Computed values

[HSE06 (relaxed in HSE06)] O-vacancy defect in a-InGaZnO₄ cooled at 3 K ps⁻¹, 168-atom sample no. 7, Fermi level at the conduction band minimum, against ½O2 (remark: a learned potential made the glass; not checked against measurements): formation energy at the most stable site (charge +2) = 2.78 eV, formation energy at the most stable site (charge 0) = 2.38 eV